Simulation summary

Task: estimate the r2SCAN molecular dynamics result for the recoil ejection of Si(OH) from the surface of Si$_{0.5}$Ge$_{0.5}$(100) surface whose Si–Ge dimers bear OH at Si and H at Ge, zigzagging across the row (outward-normal kick to the whole Si(OH) group, 2 Si-Si and 1 Si-Ge bonds to the surface, Si 2.18 Å below the highest atom, 1.22 nm² cell, 0 K, one trajectory, 8.413 eV recoil).
Answer: force on the Si(OH) group directed back towards the surface at 8.79 fs 3.45 eV/Å, force on the Si(OH) group directed back towards the surface at 19.29 fs 4.51 eV/Å, force on the Si(OH) group directed back towards the surface at 29.79 fs 2.86 eV/Å, force on the Si(OH) group directed back towards the surface at 44.79 fs 1.11 eV/Å, force on the Si(OH) group directed back towards the surface at 61.29 fs 1.08 eV/Å and force on the Si(OH) group directed back towards the surface at 80.79 fs 1.00 eV/Å